Calculations on CH3CH2OH* → CH2CH2OH* + H* on Ru(0001) precovered with 9.8 CO/nm² (A = 1.02 nm²) with harmonic transition-state theory on r2SCAN+rVV10//rev-vdW-DF2 (remark: the same calculation in rev-vdW-DF2 missed its lab check on clean surfaces' barriers) yield a 200 °C forward rate constant, log10(k/s⁻¹) of 3.1, a 300 °C forward rate constant, log10(k/s⁻¹) of 4.7, a 400 °C forward rate constant, log10(k/s⁻¹) of 5.8 and a log10 of the backward rate constant in site⁻¹ s⁻¹ at 300 °C and unit coverages of 3.5.
With harmonic transition-state theory on optB88-vdW//rev-vdW-DF2, we obtain for the reaction HCOOH* → COOH* + H* on Ir(100) (remark: the same calculation in rev-vdW-DF2 missed its lab check on barriers) a 200 °C forward rate constant, log10(k/s⁻¹) of 8.3, a 300 °C forward rate constant, log10(k/s⁻¹) of 9.0, a 400 °C forward rate constant, log10(k/s⁻¹) of 9.5, a log10 of the backward rate constant in site⁻¹ s⁻¹ at 300 °C and unit coverages of 1.2 and a log10 of the probability of reaction per surface impingement from the gas at 300 °C of -0.3.
With harmonic transition-state theory on RPBE//rev-vdW-DF2, we obtain for the reaction chd* → cyclo[CH2CHCHCHCHCH]* + H* on Rh(111) precovered with 11.9 H per nm² (1.01 nm² cell, chd: 1,3-cyclohexadiene) (remark: may be too fast, as any rise to the separated fragments isn't counted) a 200 °C forward rate constant, log10(k/s⁻¹) of 7.3, a 300 °C forward rate constant, log10(k/s⁻¹) of 8.2 and a 400 °C forward rate constant, log10(k/s⁻¹) of 8.9.
With harmonic transition-state theory on RPBE//rev-vdW-DF2, we obtain for the reaction AlHF2* → AlF2* + H* on Al-terminated NiAl(100) a 200 °C forward rate constant, log10(k/s⁻¹) of 10.1, a 300 °C forward rate constant, log10(k/s⁻¹) of 10.6, a 400 °C forward rate constant, log10(k/s⁻¹) of 11.0, a log10 of the backward rate constant in site⁻¹ s⁻¹ at 300 °C and unit coverages of 8.6 and a log10 of the probability of reaction per surface impingement from the gas at 300 °C of 0.0.
With harmonic transition-state theory on optB88-vdW//rev-vdW-DF2, we obtain for the surface reaction cyclo[CH(SiH3)CHCHCHCH]* -> cyclo[CH(SiH2)CHCHCHCH]* + H* on Si-terminated ZrSi2(021) (cell setting with c < a < b) (remark: the same calculation in rev-vdW-DF2 missed its lab check on barriers; the barrier may be too low, as DFT didn't follow the whole path) a 200 °C forward rate constant, log10(k/s⁻¹) of 6.3, a 300 °C forward rate constant, log10(k/s⁻¹) of 7.3, a 400 °C forward rate constant, log10(k/s⁻¹) of 8.0, a log10 of the backward rate constant in site⁻¹ s⁻¹ at 300 °C and unit coverages of 2.0 and a log10 of the probability of reaction per surface impingement from the gas at 300 °C of -0.1.
With harmonic transition-state theory on rev-vdW-DF2, we obtain for the reaction SiCl2SiCl3* → SiCl3* + SiCl2* on Ni/Si-terminated NiSi(010) (axes b < a < c) (remark: this method missed its lab check on barriers; the saddle has no imaginary mode on a rigid slab) a 200 °C forward rate constant, log10(k/s⁻¹) of 9.3, a 300 °C forward rate constant, log10(k/s⁻¹) of 9.9, a 400 °C forward rate constant, log10(k/s⁻¹) of 10.3 and a log10 of the backward rate constant in site⁻¹ s⁻¹ at 300 °C and unit coverages of 1.8.
Calculations on the reaction AlCpI* → Al(Cp)* + I* on Al-terminated D023-ZrAl3(110) with harmonic transition-state theory on RPBE//rev-vdW-DF2 yield a 200 °C forward rate constant, log10(k/s⁻¹) of 12.4, a 300 °C forward rate constant, log10(k/s⁻¹) of 12.4, a 400 °C forward rate constant, log10(k/s⁻¹) of 12.4 and a log10 of the backward rate constant in site⁻¹ s⁻¹ at 300 °C and unit coverages of 9.1.
Calculations on the reaction Cu(hfac)(cod)* → Cu(cod)* + hfac* on Al-terminated θ-CuAl2(001) precovered with 1.6 hfac per nm² (1.83 nm² cell, cod: 1,5-cyclooctadiene, hfac: hexafluoroacetylacetonate) with harmonic transition-state theory on rev-vdW-DF2 (remark: this method missed its lab check on clean surfaces' barriers; the surface itself rearranges; the layer rearranges into a higher form than its reference, and a lower one may exist; an adsorbed state may be short-lived; it may split as it lands; the barrier may be far too high, as the path may not begin at the reactant's lowest pose; may be too fast, as any rise to the separated fragments isn't counted) yield a 200 °C forward rate constant, log10(k/s⁻¹) of 2.5, a 300 °C forward rate constant, log10(k/s⁻¹) of 4.4 and a 400 °C forward rate constant, log10(k/s⁻¹) of 5.8.
With harmonic transition-state theory on rev-vdW-DF2, we obtain for WF6(ads) → WF5(ads) + F(ads) on WSi2(112) (tetragonal, Si termination, I precoverage 4.8 nm⁻²) (A = 1.24 nm²) (remark: this method missed its lab check on clean surfaces' barriers; the surface itself rearranges; the layer rearranges into a higher form than its reference, and a lower one may exist; the barrier may be far too high, as the top wasn't joined to the reactant; no saddle, as the path falls straight to the products; may be too fast, as any rise to the separated fragments isn't counted) a 200 °C forward rate constant, log10(k/s⁻¹) of 3.3, a 300 °C forward rate constant, log10(k/s⁻¹) of 4.8, a 400 °C forward rate constant, log10(k/s⁻¹) of 5.8 and a decadic logarithm of the reactive sticking coefficient at 300 °C in the absence of blocking by the layer of -9.0.
Calculations on the formation of SiOCH(CH3)2* and an adsorbed iodine atom from SiIOCH(CH3)2* on silicon-terminated C49-type TiSi2(021) (Miller indices for a < c < b) with harmonic transition-state theory on r2SCAN+rVV10//rev-vdW-DF2 (remark: the same calculation in rev-vdW-DF2 missed its lab check on barriers; the surface itself rearranges; no saddle, as the path falls straight to the products) yield a 200 °C forward rate constant, log10(k/s⁻¹) of 12.0, a 300 °C forward rate constant, log10(k/s⁻¹) of 12.1, a 400 °C forward rate constant, log10(k/s⁻¹) of 12.2 and a log10 of the backward rate constant in site⁻¹ s⁻¹ at 300 °C and unit coverages of 5.0.
Calculations on the reaction Co(Me-amd)2* → Co(Me-amd)* + Me-amd* on Co(0001) (Me-amd: N,N'-dimethylacetamidinate) with harmonic transition-state theory on RPBE//rev-vdW-DF2 (remark: the reactant is unbound in this method, so this means little) yield a 200 °C forward rate constant, log10(k/s⁻¹) of 7.3, a 300 °C forward rate constant, log10(k/s⁻¹) of 8.5 and a 400 °C forward rate constant, log10(k/s⁻¹) of 9.4.
With harmonic transition-state theory on r2SCAN+rVV10//rev-vdW-DF2, we obtain for the reaction H2O* + I* → HI* + OH* on Si-terminated Mo5Si3(110) (remark: the same calculation in rev-vdW-DF2 missed its lab check on barriers) a log10 of the forward rate constant in s⁻¹ at 200 °C, per site at unit coverages of 1.6, a log10 of the forward rate constant in s⁻¹ at 300 °C, per site at unit coverages of 3.5, a log10 of the forward rate constant in s⁻¹ at 400 °C, per site at unit coverages of 4.8 and a log10 of the backward rate constant in site⁻¹ s⁻¹ at 300 °C and unit coverages of 11.6.